{"compound": "clean (111) surface of copper", "system": "surface Cu atom (bonded to H and 9 Cu, and to Si of the adsorbate; 0.1 Å above the adsorbate-free surface's top heavy atom; one of 2 alike) beside intact adsorbed (di-sec-butylamino)silane, 1.14 nm⁻² coverage", "method": "r2SCAN+rVV10", "copper–hydrogen bond length [Å]": 1.62, "length of the shortest copper–copper bond [Å]": 2.51, "longest Cu-Cu bond distance [Å]": 2.58, "surface–adsorbate Cu–Si bond length [Å]": 2.37}